Computed values

Crystal; Space group; Case; Functional; Remark; Result
tetragonal HfSr2Si2O8; P4bm; -; PBE; -; electron effective mass 0.47 m_e
monoclinic Ti4ZrHfN6; C2; +3.38% shear strain between [001] and [010]; rev-vdW-DF2; -; density of states within about 0.4 eV of the Fermi level 0.409 states/eV per atom
wurtzite GaN; P63mc; +2% biaxial strain in the (0001) plane; GFN1-xTB (tight binding); -; "energy relative to the unstrained cell 6.668 meV/atom; mean in-plane stress, positive in tension 3.981 GPa"
trigonal Zn2Cd2S3Se; P3m1; -; PBEsol; -; "lattice constant a 3.976 Å; lattice constant c 13.26 Å; density 4.855 g/cm³; mean distance to the nearest neighbour 2.406 Å"
orthorhombic PtCo5Fe6; Pmmm; -; EAM (force field); -; volume 11.4 Å³/atom
tetragonal TiSr2N2Br2; I4/mmm; at 10 GPa; HSE06; -; computed smallest direct gap 1.288 eV
hexagonal W4TaCN4; P-6m2; -; PET-OMAD-S (machine-learned potential); -; lowest optical phonon at the zone centre (negative if imaginary) 59.19 cm⁻¹
Ge2Si; P3m1; +1.5% biaxial strain in the (0001) plane; LDA; doubtful: the gap is so narrow that the bands may be crossed or inverted; computed smallest direct gap 0.253 eV
AsF5; I4/m; +0.5% biaxial strain in the (001) plane; GW (G₀W₀@PBE); -; computed band gap 7.75 eV
C14 Mn2Nb; -; no spin; PBE; -; "density of states within about 0.4 eV of the Fermi level 1.492 states/eV per atom; energy relative to the ferromagnetic start 0.81 meV per Mn atom"
Al4SbAs3; P-43m; -1.5% uniaxial strain along [001]; HSE06; -; computed smallest direct gap 1.342 eV
orthorhombic TiZrPb2O6; Pmm2; -; revPBE; doubtful; electron effective mass 1.07 m_e